Computed values

At the B3PW91 level, trigonal TlMgYCl6 [P312, #149] shows a computed band gap of 6.22 eV.
According to r2SCAN+D3(BJ)-ATM, tetragonal In4AsPSb2 [I-4, #82] (+2% [001] uniaxial strain) has an energy relative to the unstrained cell of 1.811 meV/atom and a uniaxial stress, positive in tension of 0.975 GPa.
At the PBEsol level, triclinic Mg3Hf4Zr2 [P-1, #2] (at 2 GPa) shows a volume of 21.7 Å³ per atom.
At the r2SCAN+D3(BJ)-ATM level, orthorhombic CuGeNO [Pmc21, #26] shows a formation energy of -0.64 eV per atom.
At the PBEsol level, Zr2NbC2 [C2/c] (on the lattice of Ta2NbC2) shows a phonon-limited resistivity at 300 K of 31.4 μΩ cm.
According to r2SCAN, ZnN [F-43m] has a volume of 11.6 Å³ per atom.
At the PBEsol+DMFT level, trigonal RuCoPbO6 [P312, #149] (at 4 GPa) shows a computed band gap of 0.53 eV.
At the PBEsol level, orthorhombic Ba3PbSbSe2Br [Immm, #71] shows a bulk modulus of 36 GPa.
At the PBEsol level, cubic VRhSb [F-43m, #216] (at 2.5 GPa) shows a volume of 17.7 Å³ per atom.
At the HLE17 level, tetragonal ScBiV2O8 [I-4m2, #119] shows a computed band gap of 2.36 eV.
According to DD-PBE0, MgCdZn2S4 [I-42m] (-0.75% uniaxial strain along [110]) has a computed smallest direct gap of 3.502 eV.
At the HSE06 level, CuGa3As2Te2 [P-4m2] shows a computed band gap of 0.95 eV.
According to LDA, monoclinic MgBiSbF8 [Cm, #8] has a volume of 13.2 Å³ per atom.
At the MACE-MPA-0 (machine-learned potential) level, orthorhombic Al2MoNi [Cmmm, #65] shows a volume of 13.6 Å³ per atom.
At the PET-MAD-S 1.6 (machine-learned potential) level, ThNCl [P4/nmm] shows a volume of 19.5 Å³ per atom.
At the mBEEF level, hexagonal Sr5Mg [P-62m, #189] (lattice fixed to that of Ca5Mg) (remark: doubtful: the average over energy may be far from the value at the Fermi level itself, and can even change the other way) shows a density of states within about 0.2 eV of the Fermi level of 0.857 states/eV per atom.